Computed values

| formula | space group | functional | result |
|---|---|---|---|
| Ti2Pt3Si4 | Cmce, orthorhombic | r²SCAN | Bader volume averaged over Ti sites 11.1 Å³; Bader volume averaged over Pt sites 21.4 Å³; Bader volume averaged over Si sites 11.6 Å³ |
| Tl3AgPu2Se6 | C2/m, monoclinic | r²SCAN+rVV10 | Tl 6s electron count per atom (filled states) 1.9; occupied Tl 6s band centre relative to the VBM -4.27 eV; Tl 6p electron count per atom (filled states) 1.0; Ag 4d electron count per atom (filled states) 9.8; occupied Ag 4d band centre relative to the VBM -3.20 eV; Pu 6d electron count per atom (filled states) 2.3 |